## tetradymite-type Sb2SeTe2 (space group R-3m)
PBE+D4 results
lowest optical phonon at the zone centre (negative if imaginary): 51.40 cm⁻¹

## AlTaO4 (space group I-4m2)
DFT-PBEsol results
lowest optical phonon at the zone centre (negative if imaginary): 173.0 cm⁻¹
mean electronic relative permittivity: 4.463
long-wavelength refractive index (mean over directions): 2.113
birefringence (extraordinary less ordinary index): 0.002

## Ta2O5 (space group Cmmm), biaxially strained by +1.6% in the (001) plane
DFT-PBE results
lowest optical phonon at the zone centre (negative if imaginary): -47.80 cm⁻¹

## CaSnO3 (space group Pm-3m), with the lattice vectors of CaTiO3
PET-OMAD-S (machine-learned potential) results
lowest optical phonon at the zone centre (negative if imaginary): -93.85 cm⁻¹

## Cs2SnF6 (space group Fm-3m)
DFT (LDA) results
lowest optical phonon at the zone centre (negative if imaginary): 71.72 cm⁻¹

## L10 FePt (space group P4/mmm), +0.5% biaxial strain in the (001) plane
DFT-PBEsol results
lowest optical phonon at the zone centre (negative if imaginary): 167.3 cm⁻¹

## Ga2TeSe (space group P-3m1), +3.6% equibiaxial strain in (0001), other strain components zero
PET-OMAD-S+D3(BJ) (machine-learned potential) results
lowest optical phonon at the zone centre (negative if imaginary): 12.91 cm⁻¹

## GeBi4Te7 (space group P-3m1)
GFN1-xTB (tight binding) results
lowest optical phonon at the zone centre (negative if imaginary): -152.5 cm⁻¹

## fluorite MgF2 (space group Fm-3m)
DFT-PBE results
lowest optical phonon at the zone centre (negative if imaginary): 234.4 cm⁻¹
mean electronic relative permittivity: 2.097
long-wavelength refractive index (mean over directions): 1.448
birefringence (extraordinary less ordinary index): 0.000
experiment: MgF2 (P42/mnm): refractive index 1.37 (at 2200 nm, Irtran-1), size of the birefringence 0.012 (single crystal, green light, optically positive); MgF2 (rutile, P42/mnm): electronic permittivity 1.9

## Cu3Au-type Pt3Sn, biaxially strained by -0.75% in the (110) plane
DFT-PBEsol results
lowest optical phonon at the zone centre (negative if imaginary): 87.81 cm⁻¹

## Cs2InGaSe4 (space group I-42m)
DFT-PBEsol results
lowest optical phonon at the zone centre (negative if imaginary): 44.67 cm⁻¹

## B2Al3P4As (space group R3m)
DFT-PBEsol results
lowest optical phonon at the zone centre (negative if imaginary): 58.23 cm⁻¹

## HfWSiPd (space group Pmmm)
PET-OMAD-S (machine-learned potential) results
lowest optical phonon at the zone centre (negative if imaginary): 102.3 cm⁻¹

## zinc-blende GaAs (space group F-43m), uniaxially strained by -3% along [001], zero transverse strain
MACE-MPA-0 (machine-learned potential) results
lowest optical phonon at the zone centre (negative if imaginary): 255.7 cm⁻¹

## cubic SrTiO3 (space group Pm-3m)
DFT-PBEsol results
remark: doubtful
lowest optical phonon at the zone centre (negative if imaginary): -61.68 cm⁻¹

## CsVO2 (space group P4/mmm)
MACE-MPA-0 (machine-learned potential) results
remark: not the ground state
lowest optical phonon at the zone centre (negative if imaginary): -316.1 cm⁻¹

## In3GaSe2S2 (space group P3m1), biaxially strained by -1% in the (0001) plane
r²SCAN+rVV10 results
lowest optical phonon at the zone centre (negative if imaginary): 18.47 cm⁻¹

## HgSiBi2 (space group P3m1)
MACE-MPA-0 (machine-learned potential) results
lowest optical phonon at the zone centre (negative if imaginary): 23.36 cm⁻¹

## MoP (space group P-6m2), +2.4% equibiaxial strain in (0001), other strain components zero
DFT-PBEsol results
lowest optical phonon at the zone centre (negative if imaginary): 373.4 cm⁻¹

## SnSi3 (space group Pm)
GFN1-xTB (tight binding) results
lowest optical phonon at the zone centre (negative if imaginary): 19.28 cm⁻¹

## Zn2NI (space group P3m1)
PBE+rVV10L results
lowest optical phonon at the zone centre (negative if imaginary): 61.55 cm⁻¹

## cubic perovskite BaZrO3, external pressure of 6 GPa
DFT-PBE results
lowest optical phonon at the zone centre (negative if imaginary): 110.0 cm⁻¹

## Ga4P2AsSb (space group P1), with the lattice vectors of In4P2AsSb
GFN1-xTB (tight binding) results
lowest optical phonon at the zone centre (negative if imaginary): 51.79 cm⁻¹

## Mg4SSe2Te (space group P3m1)
DFT-PBEsol results
lowest optical phonon at the zone centre (negative if imaginary): 32.98 cm⁻¹